Task: estimate the r2SCAN+rVV10 shifted to the HSE06 gap result for Ca3PbCl8 (R-3m, #166).
Answer: refractive index extrapolated to infinite wavelength 1.78, electronic contribution to the dielectric constant 3.18, real refractive index (589 nm) 1.82, long-wavelength birefringence 0.068, birefringence Δn at 589 nm 0.073 and Vd 32

Task: estimate the r2SCAN+rVV10 result for FrTl2IF2 (P21/m, #11).
Answer: average QTAIM charge of Fr 0.87 e, average QTAIM charge of Tl 0.72 e, average QTAIM charge of I -0.67 e and average QTAIM charge of F -0.82 e

Task: estimate the HSE result for NaSi2BO6 (C2/c, #15).
Answer: computed band-gap energy 7.10 eV

Task: estimate the r²SCAN result for Mg5AgGa2 (Pbam).
Answer: volume-specific absorption cross-section σ_abs/V of a small sphere in H₂O (400–700 nm) 7.9 μm²/μm³ and volume-specific absorption cross-section σ_abs/V of a small sphere in H₂O (700–1350 nm) 2.2 μm²/μm³